Simulation summary

1. Cs2NaAsBr2Cl4 (I4/mmm): r2SCAN+D3(BJ) (remark: doubtful: it includes the strain energy of another functional's geometry) enthalpy of mixing ΔH_mix from the Fm-3m end members Cs2NaAsBr6 and Cs2NaAsCl6 5.678 meV per atom